Ca2BN2H (#62) (temp. 300 K) was studied in r2SCAN, where its κ_ph ∥ a equals 3.3 W m⁻¹ K⁻¹, its LTC along the b-axis equals 7.7 W m⁻¹ K⁻¹ and its phonon thermal conductivity parallel to c equals 2.9 W m⁻¹ K⁻¹. Within r2SCAN+rVV10, Zn3In2Se6 (R3) is found to have a mean onsite force constant of the zinc atoms of 95 N/m, a mean onsite force constant of the indium atoms of 147 N/m and a mean onsite force constant of the selenium atoms of 127 N/m. BaCaCdSb2 (#36) was studied in r2SCAN+rVV10, where its centroid of the Ba-projected phonon DOS equals 77 cm⁻¹, its centroid of the Ca-projected phonon DOS equals 160 cm⁻¹, its centroid of the Cd-projected phonon DOS equals 93 cm⁻¹ and its centroid of the Sb-projected phonon DOS equals 103 cm⁻¹. La3BiO6 (#148) was studied in r2SCAN (remark: without LO-TO splitting), where its highest Γ-point phonon frequency equals 513 cm⁻¹. W3Te2Se4 (#187) was studied in r2SCAN+rVV10, where its calculated lowest direct bandgap including spin-orbit interaction equals 0.57 eV. Within HSE06+SOC, electrons in Na2ZnSiO4 (Pc) is found to have a thermoelectric power (TEP) at 900 K with doping of 1e+18 per cubic centimetre of -530 μV/K, a thermoelectric power (TEP) at 900 K with doping of 1e+19 per cubic centimetre of -334 μV/K and a thermoelectric power (TEP) at 900 K with doping of 1e+20 per cubic centimetre of -152 μV/K. Within r2SCAN, Ga4B6O15 (#146) is found to have a mean onsite force constant of the gallium atoms of 313 N/m, a mean onsite force constant of the boron atoms of 622 N/m and a mean onsite force constant of the oxygen atoms of 390 N/m. Ba2AuN (#166) was studied in r2SCAN+rVV10, where its frequency of the highest phonon mode equals 395 cm⁻¹, its maximum longitudinal phonon frequency at the Gamma point equals 395 cm⁻¹, its average phonon frequency equals 117 cm⁻¹, its θ_D (from mean phonon frequency) equals 224 K, its largest gap in the vibrational density of states (VDOS) equals 19 cm⁻¹ and its zero-point energy correction equals 21.8 meV/atom. Within r2SCAN, fluorite-type platinum dialuminide is found to have a centroid of the Pt-projected phonon DOS of 108 cm⁻¹ and a centroid of the Al-projected phonon DOS of 262 cm⁻¹. Within r2SCAN, B2 WMo is found to have a plasma frequency of 7.4 eV, an rms Fermi velocity of 0.81 ×10⁶ m/s, a logarithmic average phonon frequency ω_log of 21 meV, an Allen–Dynes root-mean-square phonon frequency ω_2 of 23 meV, a λ⟨(ħω)²⟩ of 180 meV² and an energy below which phonons contribute 50% of the EPC constant λ of 23 meV. Y2MnTe4 (#227) was studied in r2SCAN+rVV10, where its isochoric specific heat capacity (298 K) equals 0.228 J/(g K). Conduction electrons in SrTiN2 (#129) was studied in HSE06+SOC, where its thermoelectric power (TEP) at 300 K with doping of 1e+18 per cubic centimetre equals -468 μV/K, its thermoelectric power (TEP) at 300 K with doping of 1e+19 per cubic centimetre equals -270 μV/K and its thermoelectric power (TEP) at 300 K with doping of 1e+20 per cubic centimetre equals -83 μV/K.